First-principles data

With HSE06, we obtain for Cd2GeSiP4 (space group I-4, No. 82) a net magnetic moment μ of 0.00 μB per atom.
Calculations on Cd4SeS3 (space group R3m, No. 160) with r2SCAN yield a formation enthalpy of -0.79 eV atom⁻¹.
Calculations on Y4N3 (space group R-3m, No. 166) with vdW-DF-cx yield a V/N of 17.0 A^3/atom.
With r2SCAN, we obtain for the CoMn2B2(301) surface (space group P4/mbm, No. 127) a specific surface energy of 2.93 J m⁻².